Q: What does DFT-r2SCAN give for trigonal Ba3 In2 Pd4 Zn2 (space group P-3m1)?
A: The Bader volume averaged over Ba sites is 28.0 Å3, the Bader volume averaged over Pd sites is 29.3 Å3, the Bader volume averaged over Zn sites is 22.0 Å3 and the Bader volume averaged over In sites is 24.6 Å3.

Q: What does r2SCAN+U+rVV10 give for monoclinic C6H18N2O10Te2V2 (space group P2_1/c)?
A: The average partial charge on nitrogen by Bader partitioning is -1.09 e, the average partial charge on hydrogen by Bader partitioning is 0.13 e, the average partial charge on vanadium by Bader partitioning is 2.26 e, the average partial charge on carbon by Bader partitioning is 0.25 e, the average partial charge on oxygen by Bader partitioning is -1.11 e and the average partial charge on tellurium by Bader partitioning is 2.44 e.

Q: What does r2SCAN+rVV10 give for orthorhombic La2 P1 Sn1 (space group Cmcm)?
A: The R(450 nm) is 36 %, the R(550 nm) is 40 %, the R(633 nm) is 38 % and the R(650 nm) is 38 %.

Q: What does DFT-r2SCAN give for tetragonal Ag1 Mg1 Pt2 (space group P4/mmm)?
A: The V_zz at the Mg nucleus is -0.79 ×10²¹ V/m², the EFG asymmetry parameter η at the Mg site is 0.00, the Mg NQCC (absolute value) is 3.80 MHz, the frequency of the uppermost Mg NQR line is 1.14 MHz, the V_zz at the Ag nucleus is -6.67 ×10²¹ V/m² and the EFG asymmetry parameter η at the Ag site is 0.00.

Q: What does DFT-r2SCAN give for Nb2O2(Se2O5)(SeO3)2 (space group Pc)?
A: The elastic constant C44 is 23.9 GPa, the elastic constant C55 is 26.1 GPa, the elastic constant C66 is 14.3 GPa, the elastic constant C15 is 14.9 GPa, the elastic constant C25 is -6.1 GPa and the elastic constant C35 is -21.5 GPa.

Q: What does r2SCAN + spin-orbit coupling give for monoclinic C8H8BrClO (space group P2_1/c)?
A: The r2SCAN band gap with spin-orbit coupling is 3.58 eV.

Task: estimate the r2SCAN+rVV10 result for monoclinic Ag1 Ca2 Sb1 Se4 (space group P2/m).
Answer: valence-band separation E_v1 − E_v2 0.00 eV

Task: estimate the r2SCAN+rVV10 result for BaHfTe3 (space group Pnma).
Answer: cell volume per atom 33.3 Å3/atom

Q: What does DFT-r2SCAN give for monoclinic Cu3 Ga1 Pt2 (space group C2/c)?
A: The Bader volume averaged over Pt sites is 18.0 Å3, the Bader volume averaged over Cu sites is 10.8 Å3 and the Bader volume averaged over Ga sites is 11.2 Å3.

Q: What does DFT-r2SCAN give for orthorhombic As1 Co1 Y2 (space group Amm2)?
A: The V_zz at the Co nucleus is -4.37 ×10²¹ V/m², the EFG asymmetry parameter η at the Co site is 0.68, the Co NQCC (absolute value) is 44.4 MHz, the frequency of the uppermost Co NQR line is 9.05 MHz, the V_zz at the As nucleus is -5.94 ×10²¹ V/m² and the EFG asymmetry parameter η at the As site is 0.19.

Task: estimate the DFT-r2SCAN result for triclinic Ir1 P3 Si3 (space group P1).
Answer: closest P–P contact distance 2.21 Å, Si–P nearest-neighbor distance 2.26 Å and Ir–Si nearest-neighbor distance 2.37 Å

Q: What does r2SCAN+rVV10 give for rhombohedral S2 Zr1 (space group R-3m)?
A: The m_e* (∥ ab) is 0.46 m_e and the conduction-band effective mass along c is 0.78 m_e.